Computed values

Task: estimate the GGA-PBEsol result for TiCo3Al2 (space group P4/mmm).
Answer: volume 12 Å³/atom

Task: estimate the LAK result for ordered ScTe0.5S0.5 (space group P63/mmc, no. 194).
Answer: volume 22 Å³/atom

Q: What does r²SCAN+rVV10 give for Au3Ag (space group P-6m2)?
A: The volume is 17 Å³/atom.

Q: What does GGA-PBEsol give for MgSc2Se4 spinel?
A: The volume is 24 Å³/atom.